According to DFT-PBE, ZnDyCsTe3 (space group Cmcm) has a density of 5.47 g/cm3 and an energy relative to the most stable decomposition products of -25 meV/atom. In the lab, it shows a density of 5.803 g/cm³ (orthorhombic, 153 K, calculated from X-ray cell).
At the r²SCAN+rVV10 level, Al3CsF10 (space group C2/m) shows an E_f of -3.80 eV/atom.
According to PBEsol+DMFT at 300 K with a fixed double counting, Mn8Al9Si7 (space group P4mm) (double counting: fixed, kelvin: 300) has a spectral weight on magnetic ions normalised to the total at the poorer edge of the DMFT energy gap, assigned 0 if there is no gap or a broad band sets it of 0.0 %.
At the DFT-PBE level, BeCO3 (space group Ama2) shows a magnetic moment of 0.00 μ_B/atom.
At the rev-vdW-DF2 level, Zr3AlN (space group Cmcm) shows an E_f of -1.07 eV/atom.
At the PBEsol+DMFT at 600 K with a fixed double counting, paramagnetic level, ZnNi4 (space group I4/m) (double counting: fixed, kelvin: 600) shows an Eg (DMFT, paramagnetic) of 0.0 eV, a DMFT quasiparticle mass enhancement m*/mb of 1.9, a linear specific-heat coefficient γ (DMFT, per f.u.) of 52.5 mJ/(mol K²), a largest long-time local moment (z component, paramagnetic DMFT) of 0.2 μB and a maximum DMFT instantaneous local moment √⟨m_z²⟩ of 1.00 μB.
At the r²SCAN+U level, VCrCs2F6 (space group I4/mmm) shows a largest atom-resolved magnetic moment of 3.12 μB, a magnetic polarization J of 0.00 T and an energy advantage of parallel spin alignment over the best alternative arrangement of -19 meV per magnetic atom.
At the DFT-r2SCAN level, ZnRh3Sr2P4 (space group C222) shows a magnetic moment of 0.00 μ_B/atom.